Computed values

[HSE06 hybrid DFT] silicon substituting for aluminum near the interface of amorphous Al2O3 on amorphous InGaZn4O7, 4-coordinated site (all O) in amorphous Al2O3, 2.0 Å away from interface 1 (remark: one site in one model): net spin moment (charge state +1) = 0.00 μB, length of the Si atom's shortest bond, to O (charge state +1) = 1.585 Å, intrinsic atomic orbital (IAO) charge of the Si atom (charge state +1) = 1.75 e
[rev-vdW-DF2] reaction Ru(PhEt)(chd)* → Ru(chd)* + PhEt* on Ru(10-15) precovered with 5.9 CO per nm², 1.69 nm² cell, PhEt: ethylbenzene, chd: 1,3-cyclohexadiene (remark: this method missed its lab check on clean surfaces' barriers): energy of the transition state relative to the gas-phase reactant = -4.46 eV
[ωB97M-V/SMD//B3LYP-D4] third transition state in the aqueous cleavage of the Si-N bond of Si(OPO(OH)2)(OH)2-NHSiH3 (a cluster model of nitride in phosphoric acid) by HF with H3PO4, 3 further explicit waters, etchant at 1 mol/L, its parts already together, associative path; at this point: Si-O breaks: Si-N Wiberg bond order (bond to the leaving group) = 0.52, intrinsic atomic orbital charge on the central Si = 1.89 e, intrinsic atomic orbital charge on the leaving N = -0.94 e
[HSE06 ΔSCF on r2SCAN geometries] amorphous Ga-Zn oxide (Ga:Zn = 2:1), O atom (neighbours Ga at 1.86 Å (which has 4 O), Ga at 1.87 Å (4 O), Zn at 1.98 Å (4 O); 2.4 Å from the defect) at an O vacancy (charge +2; the missing O was bonded to 2 Ga and 1 Zn; nearest metals Zn at 1.7 Å, Ga at 2.2 Å, Ga at 2.6 Å, Ga at 3.1 Å and Zn at 3.1 Å) (remark: not checked against measurements; a learned potential made the glass; includes a lasting rearrangement of the glass; without the cell's charged background, about 0.2 eV higher per unit of positive charge): core-level O 1s binding-energy shift (relative to its element's mean in the defect-free film) = 0.62 eV
[r2SCAN+rVV10] bare GaN(10-10), gain peak (mostly the antisymmetric C-H stretch of CH3 bonded to N; the highest in wavenumber of 3 such) in the infrared difference spectrum (after less before, reacting groups only, field normal to the surface, 20 cm-1 line width) of the step Hf(NMe2)4 → Hf(NMe2)3* + NMe2*, cell area 1.0 nm² (remark: the product may have lower forms): harmonic wavenumber = 3063 cm-1
[HSE06 on r2SCAN geometries] amorphous In-Ga-Zn oxide (In:Ga:Zn = 1:3:6), O atom (bonded to 1 Ga and 2 Zn; 2.89 Å from the defect) at interstitial H (charge -1; as H on metal; nearest metals Zn at 1.6 Å, Zn at 1.7 Å, Zn at 2.9 Å, Zn at 3.1 Å and Zn at 3.2 Å) (remark: such values missed their lab check; a learned potential made the glass; usually not the lowest form at this charge; includes a lasting rearrangement of the glass): quadrupole coupling C_Q of ¹⁷O = 4.68 MHz
[r2SCAN meta-GGA] monoclinic gallium(III) oxide, C incorporated on the O sublattice complexed with Si incorporated on the Ga sublattice, charge -1, at a 4-fold site of O and a 4-fold site of Ga, Cs symmetry, atom: the defect's Si, with 3 O and 1 C as neighbours: single-atom (Einstein) wavenumber (stiffest axis, with all other atoms held) = 611 cm-1, single-atom (Einstein) wavenumber (middle axis, with all other atoms held) = 584 cm-1, single-atom (Einstein) wavenumber (softest axis, with all other atoms held) = 543 cm-1
[HSE06-D3(BJ)//r2SCAN+rVV10] Ge(110), with one H on each top Ge atom, etch step (*Ge)(*GeH)GeBr2 → the surface without it + GeBr2(g) (GeBr2 leaving; once the site has reacted with 1 HBr), 1.36 nm² cell (remark: its k-points omit Γ, so the gap may be too wide): computed gap of the thin slab with its surface states (before the step) = 1.83 eV, highest occupied level of the slab (before the step, relative to vacuum) = -5.56 eV, lowest unoccupied level of the slab (before the step, relative to vacuum) = -3.73 eV, computed gap of the thin slab with its surface states (after the step, with any gaseous product gone) = 1.76 eV, highest occupied level of the slab (after the step, with any gaseous product gone, relative to vacuum) = -5.18 eV, lowest unoccupied level of the slab (after the step, with any gaseous product gone, relative to vacuum) = -3.42 eV
[r2SCAN+rVV10//rev-vdW-DF2] the reaction N2O* → N2* + O* on Ir(111) precovered with 1.9 (Cp) per nm², 1.61 nm² cell (remark: the same calculation in rev-vdW-DF2 missed its lab check on clean surfaces' barriers; the layer has a lower arrangement that the search missed; counts from the reactant's rearranged layer; the top may be too high, as its layer is in a higher form than the reactant's): reverse activation barrier from the separately adsorbed products = 2.37 eV, energy of the transition state relative to the gas-phase reactant = -0.89 eV
[HSE06 hybrid DFT] wurtzite AlN (space group P63mc), Sc on Al's site next to interstitial H, charge 0, spin 1/2, about Cs symmetry, nucleus: N with 3 Al at 1.86 to 1.87 Å and 1 Sc at 2.05 Å, 2.44 Å from the atom with the most spin, mean of 2 alike (remark: this charge is never the stable one): net p spin on the atom (in its PAW sphere) = 0.027 electrons
[r2SCAN+rVV10] (100)-oriented Si0.5Ge0.5 in the 2×1 dimer reconstruction with one chemisorbed Cl at every dimer atom, C atom (in C6H16NSi; bonded to H, N and 2 C; one of 2 alike) of reacted SiH3(NiPr2) (split into C6H16ClNSi (with Cl from the slab, with no bond to the surface) and H (on Ge)), adsorbed at a surface density of 0.82 × 10¹⁴ per cm² (remark: one random arrangement of the alloy; other products may be lower): bond length C-H = 1.10 Å, bond length C-N = 1.48 Å, bond length C-C = 1.53 Å, height above the adsorbate-free surface's top heavy atom = 3.8 Å
[r2SCAN meta-GGA] indium gallium oxide (amorphous, 2 In per 1 Ga), In atom (bonded to 5 O; 3.85 Å from the defect) at an O vacancy holding one H (charge -1; as H on metal; the missing O was bonded to 2 In and 1 Ga; nearest metals Ga at 1.9 Å, In at 2.1 Å, In at 2.3 Å, In at 3.2 Å and Ga at 3.3 Å) (remark: not checked against measurements; a learned potential made the glass; metals trap two of the electrons, and in HSE06 such forms are almost never as stable as charge +1; without the cell's charged background, about 0.2 eV higher per unit of positive charge; with the core hole its sign may differ): initial-state In 1s binding-energy shift (relative to its element's mean in the defect-free film) = 0.19 eV, initial-state In 1s binding-energy shift (relative to the same atom without the defect) = 0.25 eV